Simulation summary

reaction Ru(CH3C(CH)CHC(CH2)CH3)(EtCp)* → Ru(EtCp)* + CH3C(CH)CHC(CH2)CH3* on Ru(0001) by optB88-vdW//rev-vdW-DF2 (remark: this method puts whole depositions too far uphill) => reaction energy at infinite separation of the adsorbed species -0.29 eV